First-principles data

Crystal & Space group & Case & Method & Lowest zone-center optical phonon frequency (negative if imaginary) [1/cm] \\
\hline
alarsite (aluminum arsenate) & - & +1.5% biaxial strain in the (0001) plane & hybrid DFT (HSE06) & 44.77 \\
Pt$_3$Ni$_2$ & C2/m, #12 & - & PET-OMat-S (machine-learned potential) & 100.6 \\